Computed values

* Ru single atom on defective free-standing graphene with one C vacancy: RPBE on r2SCAN+rVV10 geometries (remark: the same calculation in r2SCAN+rVV10 missed its lab check) binding energy at the most stable site, relative to the free atom (positive = bound) 8.03 eV, transition-state energy relative to the isolated atom, for passage through the sheet -3.85 eV, energy change from an adatom on the pristine sheet to the most stable site -7.11 eV, energy relative to an adatom on the pristine sheet at the transition state for passing through -2.93 eV
* lone cesium adatom on suspended monolayer graphene with a subnanometre one-ring pore (six C atoms removed) whose 6 edge atoms are each capped by one fluorine atom: r2SCAN+rVV10 (remark: this method missed its lab check) binding energy at the most stable site, relative to the free atom (positive = bound) 1.99 eV, transition-state energy relative to the isolated atom, for passage through the sheet 1.53 eV, energy at the most stable site relative to bulk Cs -1.21 eV, saddle-point energy for Cs permeation through the sheet, relative to bulk Cs 2.31 eV, energy change from an adatom on the pristine sheet to the most stable site -0.25 eV, energy relative to an adatom on the pristine sheet at the transition state for passing through 3.28 eV
* one Co atom on free-standing graphene with a divacancy whose 4 rim atoms are replaced by N: RPBE on r2SCAN+rVV10 geometries (remark: the same calculation in r2SCAN+rVV10 missed its lab check) binding energy at the most stable site, relative to the free atom (positive = bound) 6.65 eV, energy change from an adatom on the pristine sheet to the most stable site -6.51 eV
* one Y atom on free-standing monolayer 1H-MoSe2 with one Mo vacancy: RPBE on r2SCAN+rVV10 geometries (remark: the same calculation in r2SCAN+rVV10 missed its lab check) binding energy at the most stable site, relative to the free atom (positive = bound) 8.80 eV, transition-state energy relative to the isolated atom, for passage through the sheet -5.00 eV, energy change from an adatom on the pristine sheet to the most stable site -7.40 eV, energy relative to an adatom on the pristine sheet at the transition state for passing through -3.60 eV
* single Sb adatom on a free-standing pristine InSe monolayer: rev-vdW-DF2 on r2SCAN+rVV10 geometries (remark: the same calculation in r2SCAN+rVV10 missed its lab check) binding energy at the most stable site, relative to the free atom (positive = bound) 0.31 eV, transition-state energy relative to the isolated atom, for passage through the sheet 0.63 eV
* one niobium atom on a suspended hexagonal BN single layer with one nitrogen monovacancy: rev-vdW-DF2 on r2SCAN+rVV10 geometries (remark: the same calculation in r2SCAN+rVV10 missed its lab check; a lower state that displaces an atom of the sheet isn't counted) binding energy at the most stable site, relative to the free atom (positive = bound) 4.29 eV, energy change from an adatom on the pristine sheet to the most stable site -3.26 eV
* W adatom on freestanding perfect graphene, biaxially stretched by 4%: RPBE on r2SCAN+rVV10 geometries (remark: the same calculation in r2SCAN+rVV10 missed its lab check) binding energy at the most stable site, relative to the free atom (positive = bound) 0.30 eV, transition-state energy relative to the isolated atom, for passage through the sheet 3.48 eV
* Pt/1H-WSe2 free-standing monolayer with one Se2 double vacancy, both Se atoms of a column removed (one Pt atom): r2SCAN+rVV10 (remark: this method missed its lab check) binding energy at the most stable site, relative to the free atom (positive = bound) 5.56 eV, energy at the most stable site relative to bulk Pt 0.55 eV, energy change from an adatom on the pristine sheet to the most stable site -2.87 eV
* one Sr atom on a free-standing h-BN monolayer with a four-atom vacancy (one B atom plus its three nearest neighbors removed): rev-vdW-DF2 on r2SCAN+rVV10 geometries (remark: the same calculation in r2SCAN+rVV10 missed its lab check) binding energy at the most stable site, relative to the free atom (positive = bound) 0.83 eV, transition-state energy relative to the isolated atom, for passage through the sheet 0.72 eV, energy change from an adatom on the pristine sheet to the most stable site -0.61 eV, energy relative to an adatom on the pristine sheet at the transition state for passing through 0.94 eV
* Cu (Fm-3m), Al-F pair (Al on Cu's site and F on Cu's site), 108-site supercell, 2.97 Å apart, on lattice sites 2.53 Å apart, sharing no host neighbours: RPBE on rescaled r2SCAN geometries (remark: the same calculation in r2SCAN missed its lab check on indium's pairs in Cu and Ag) binding energy Eb (positive values indicate an attractive interaction) 0.029 eV
* isolated Cs atom on free-standing monolayer h-BN with a tetravacancy (one N and its 3 neighbours removed) whose 6 rim sites are occupied by O: HSE06+rVV10 on r2SCAN+rVV10 geometries (remark: the same calculation in r2SCAN+rVV10 missed its lab check) binding energy at the most stable site, relative to the free atom (positive = bound) 0.90 eV, transition-state energy relative to the isolated atom, for passage through the sheet 0.71 eV, energy change from an adatom on the pristine sheet to the most stable site -0.61 eV, energy relative to an adatom on the pristine sheet at the transition state for passing through 0.99 eV
* one Hf atom on free-standing monolayer 1H-MoSe2 with one Se vacancy in the upper face: RPBE on r2SCAN+rVV10 geometries (remark: the same calculation in r2SCAN+rVV10 missed its lab check) binding energy at the most stable site, relative to the free atom (positive = bound) 5.77 eV, energy change from an adatom on the pristine sheet to the most stable site -4.30 eV
* lone iron adatom on suspended monolayer graphene with a subnanometre one-ring pore (six C atoms removed) whose 6 edge atoms are each capped by one hydrogen atom: HSE06+rVV10 on r2SCAN+rVV10 geometries (remark: the same calculation in r2SCAN+rVV10 missed its lab check) binding energy at the most stable site, relative to the free atom (positive = bound) 0.55 eV, energy change from an adatom on the pristine sheet to the most stable site -0.41 eV
* Ru single atom + V_S(top) in free-standing 1H-NbS2 monolayer: RPBE on rev-vdW-DF2 geometries (remark: the same calculation in r2SCAN+rVV10 missed its lab check) binding energy at the most stable site, relative to the free atom (positive = bound) 4.58 eV, transition-state energy relative to the isolated atom, for passage through the sheet -2.72 eV, energy change from an adatom on the pristine sheet to the most stable site -0.29 eV, energy relative to an adatom on the pristine sheet at the transition state for passing through 1.57 eV
* one Sb atom on defect-free freestanding single-layer 1T-ZrS2: HSE06+rVV10 on r2SCAN+rVV10 geometries (remark: the same calculation in r2SCAN+rVV10 missed its lab check; may not be converged) binding energy at the most stable site, relative to the free atom (positive = bound) 0.39 eV, transition-state energy relative to the isolated atom, for passage through the sheet 2.34 eV
* single Au atom on free-standing monolayer 1H-MoS2 with a single Mo vacancy: RPBE on r2SCAN+rVV10 geometries (remark: the same calculation in r2SCAN+rVV10 missed its lab check) binding energy at the most stable site, relative to the free atom (positive = bound) 2.41 eV, transition-state energy relative to the isolated atom, for passage through the sheet -2.35 eV, energy change from an adatom on the pristine sheet to the most stable site -2.08 eV, energy relative to an adatom on the pristine sheet at the transition state for passing through -2.02 eV
* Pd adatom on free-standing single-layer 1H-MoS2 with a 21.8° tilt boundary of 5- and 7-fold rings containing Mo-Mo bonds: r2SCAN+rVV10 (remark: this method missed its lab check) binding energy at the most stable site, relative to the free atom (positive = bound) 4.00 eV, transition-state energy relative to the isolated atom, for passage through the sheet -1.87 eV, energy at the most stable site relative to bulk Pd 0.43 eV, saddle-point energy for Pd permeation through the sheet, relative to bulk Pd 2.57 eV, energy change from an adatom on the pristine sheet to the most stable site -1.35 eV, energy relative to an adatom on the pristine sheet at the transition state for passing through 0.78 eV
* single Ni atom on free-standing graphene with a V_C monovacancy, 2% biaxial tensile strain: RPBE on r2SCAN+rVV10 geometries (remark: the same calculation in r2SCAN+rVV10 missed its lab check) binding energy at the most stable site, relative to the free atom (positive = bound) 6.43 eV, transition-state energy relative to the isolated atom, for passage through the sheet -4.79 eV, energy change from an adatom on the pristine sheet to the most stable site -5.46 eV, energy relative to an adatom on the pristine sheet at the transition state for passing through -3.81 eV
* one Rh atom on defect-free freestanding single-layer 1T-SnS2: RPBE on r2SCAN+rVV10 geometries (remark: the same calculation in r2SCAN+rVV10 missed its lab check) binding energy at the most stable site, relative to the free atom (positive = bound) 4.05 eV, transition-state energy relative to the isolated atom, for passage through the sheet -2.01 eV
* Mo (molybdenum) (Im-3m), defect pair of aluminum and off-center fluorine, each replacing one molybdenum atom,, 108-site supercell, pair separation 1.91 Å, lattice-site separation 3.15 Å, 4 common host neighbors, F coordinated by 4 Mo: RPBE on rescaled r2SCAN geometries (remark: the same calculation in r2SCAN missed its lab check on indium's pairs in Cu and Ag; may include binding to the vacancy beside F) binding energy Eb (positive values indicate an attractive interaction) 0.085 eV
* one Hf atom on free-standing graphene with a four-atom hole (one C and its three neighbours): rev-vdW-DF2 on r2SCAN+rVV10 geometries (remark: the same calculation in r2SCAN+rVV10 missed its lab check) binding energy at the most stable site, relative to the free atom (positive = bound) 6.56 eV, transition-state energy relative to the isolated atom, for passage through the sheet -6.38 eV, energy change from an adatom on the pristine sheet to the most stable site -4.94 eV, energy relative to an adatom on the pristine sheet at the transition state for passing through -4.76 eV
* one Nb atom on free-standing monolayer 1H-TaS2 with one Ta vacancy: RPBE on rev-vdW-DF2 geometries (remark: the same calculation in r2SCAN+rVV10 missed its lab check) binding energy at the most stable site, relative to the free atom (positive = bound) 11.77 eV, energy change from an adatom on the pristine sheet to the most stable site -5.96 eV
* one Ag atom adsorbed on 6% biaxially tensile-strained free-standing pristine monolayer 1H-MoS2: RPBE on r2SCAN+rVV10 geometries (remark: the same calculation in r2SCAN+rVV10 missed its lab check) binding energy at the most stable site, relative to the free atom (positive = bound) 0.35 eV, transition-state energy relative to the isolated atom, for passage through the sheet 2.30 eV
* individual Cu atom on a free-standing 1H-MoS2 membrane with a hole of one Mo atom and the six S atoms bonded to it: r2SCAN+rVV10 (remark: this method missed its lab check; the empty opening is metastable) binding energy at the most stable site, relative to the free atom (positive = bound) 5.05 eV, energy at the most stable site relative to bulk Cu -0.92 eV, energy change from an adatom on the pristine sheet to the most stable site -3.27 eV